{"formula": "PbGe4S3Te2", "sg": "I4mm", "xc": "r²SCAN", "volume [Å³ per atom]": 25}
{"formula": "PbSi5Ge6", "sg": "C222", "xc": "GGA-PBEsol", "volume [Å³ per atom]": 23}
{"formula": "Mg2GeSiO6", "sg": "Cc, #9", "xc": "r2SCAN+rVV10", "mean electron mass [electron masses]": 0.44}
{"formula": "SnCd2S2Se", "sg": "I4mm, #107", "case": "+0.75% biaxial strain in the (110) plane", "xc": "HSE", "calculated band gap [eV]": 0.0}